Computed values

ScAlN2 (space group R3m, #160), ε_[0001] = +1%, uniaxial by PBEsol -> theoretical smallest direct gap 3.121 eV
La2Al2TeSe3 (space group Pm) by BLYP (remark: doubtful: it includes the strain energy of another functional's geometry) -> formation energy from the elements -1.37 eV atom⁻¹
Y2Sc2AlN5 (space group R3m, #160), ε_[1-100] = +1%, uniaxial by HSE06 -> lattice constant a 3.261 angstrom, cell length c 39.38 angstrom, theoretical density 5.045 g/cm³, mean nearest-neighbour distance 2.262 angstrom, distance from scandium to the closest atom in its first coordination shell 2.256 angstrom, maximum first-shell bond length around scandium 2.297 angstrom
Pd (space group Fm-3m) by AM05 -> electronic DOS in a window of about ±0.2 eV centered on the Fermi energy 2.210 states/eV per atom, avg. Fermi velocity v_F 2.909 10⁵ m/s
NaMnSb (space group P4/nmm, #129), ε_[100] = -1.5%, uniaxial by HSE06 -> volume per atom 27.0 Å^3/atom
Mg2GeO4 (space group P-3m1, #164) by LDA -> hole eff. mass (directional harmonic avg.) 4.913 mₑ
ZrSc3Mo6Cr2 (space group R3m, #160) by r²SCAN -> lowest zone-centre optic mode frequency (negative when imaginary) 89.47 cm⁻¹
Sc2InGaN4 (space group R3m, #160) by r²SCAN+D3(BJ) (remark: without LO-TO splitting) -> highest-frequency Γ mode without LO–TO splitting 664 cm⁻¹
AuCu I, ε_[100] = -2%, uniaxial by r²SCAN (remark: without LO-TO splitting) -> highest-frequency Γ mode without LO–TO splitting 194 cm⁻¹
RuNiCu (space group I4mm, #107) by TM -> formation energy from the elements 0.18 eV atom⁻¹
ScMg6Y (space group P4/mmm, #123) by r²SCAN -> theoretical density 2.406 g/cm³, mean nearest-neighbour distance 3.204 angstrom, lattice constant a 6.488 angstrom, cell length c 4.585 angstrom, ⟨d_NN⟩ (Sc site, 12-fold coordination) 3.220 angstrom
HgZnSe2 (space group P3m1, #156) by HSE06 (remark: without LO-TO splitting) -> highest-frequency Γ mode without LO–TO splitting 221 cm⁻¹
Hg2AgAlTe4 (space group I-42m, #121) by PET-OMAD-S (machine-learned potential) -> lowest zone-centre optic mode frequency (negative when imaginary) 22.46 cm⁻¹
Ba4SeTe3 (space group Pmmm, #47), biaxially strained by -0.8% in the (001) plane by PBEsol -> strain energy per atom 1.026 meV per atom, mean in-plane stress σ_∥ (positive = tensile) -0.518 GPa
Ba2La2O2SeS2 (space group C2/m, #12) by HSE06 -> volume per atom 27.3 Å^3/atom
VPbO2 (space group R-3m) by HISS -> lowest zone-centre optic mode frequency (negative when imaginary) 30.81 cm⁻¹